gas-phase ion-pair formation e⁻ + InMe2(NH3) → InMe(NH3)⁺ + CH3⁻ + e⁻
functional: ωB97M-V//ωB97X-D3(BJ)
remark: not checked against measurements
thermochemical threshold energy at 0 K: 7.83 eV

gas-phase DEA pathway of AsO(OH)2 with AsO(OH)⁻ as the ionic fragment and OH as the neutral fragment
functional: ωB97M-V//ωB97X-D3(BJ)
remark: not checked against measurements
thermochemical threshold energy at 0 K: 0.60 eV

dissociative ionization of gaseous SOBr into SO + Br⁺ + 2 e⁻ by electron impact
functional: CCSD(T)//ωB97X-D3(BJ)
remark: not checked against measurements
thermochemical threshold energy at 0 K: 13.39 eV

gas-phase dissociative ionization e⁻ + ZnMe(iBu) → ZnMe⁺ + iBu + 2 e⁻
functional: r2SCAN-D4//ωB97X-D3(BJ)
remark: not checked against measurements
thermochemical threshold energy at 0 K: 10.21 eV

the gas-phase dissociative ionization e⁻ + BBr3(py) → BBr2(py)⁺ + Br + 2 e⁻, py: pyridine
functional: ωB97M-V//ωB97X-D3(BJ)
remark: not checked against measurements
thermochemical threshold energy at 0 K: 8.98 eV

WBr(g) + e⁻ → W⁻(g) + Br(g)
functional: ωB97M-V//ωB97X-D3(BJ)
remark: not checked against measurements
thermochemical threshold energy at 0 K: 2.52 eV

the gas-phase dissociative ionization e⁻ + RuH(CO)4 → RuH(CO)3⁺ + CO + 2 e⁻
functional: B2GP-PLYP-D3(BJ)//ωB97X-D3(BJ)
remark: not checked against measurements
thermochemical threshold energy at 0 K: 8.91 eV

the gas-phase ion-pair formation e⁻ + ZnEt2 → ZnEt⁻ + C2H5⁺ + e⁻
functional: CCSD(T)//ωB97X-D3(BJ)
remark: not checked against measurements
thermochemical threshold energy at 0 K: 10.19 eV

reaction Mo(CO)2(NO)(g) + e⁻ → Mo(CO)(NO)⁻(g) + CO⁺(g) + e⁻
functional: ωB97M-V//ωB97X-D3(BJ)
remark: not checked against measurements; unsure, as CCSD(T) disagrees; spin-contaminated
thermochemical threshold energy at 0 K: 14.53 eV

gas-phase dissociative ionization e⁻ + Hdmpd → (CH3)2CCHC(CH2)2 + H⁺ + 2 e⁻, parent molecule: 2,4-dimethyl-1,3-pentadiene
functional: B2GP-PLYP-D3(BJ)//ωB97X-D3(BJ)
remark: this method's mean absolute error is over its lab check's limit
thermochemical threshold energy at 0 K: 17.31 eV

dissociative ionization of gaseous MoBr5 into MoBr4 + Br⁺ + 2 e⁻ by electron impact
functional: B2GP-PLYP-D3(BJ)//ωB97X-D3(BJ)
remark: not checked against measurements
thermochemical threshold energy at 0 K: 13.22 eV

the gas-phase dissociative electron attachment e⁻ + InMe2(tBu) → InMe2⁻ + tBu
functional: PBE0-D3(BJ)//ωB97X-D3(BJ)
remark: not checked against measurements
thermochemical threshold energy at 0 K: 0.86 eV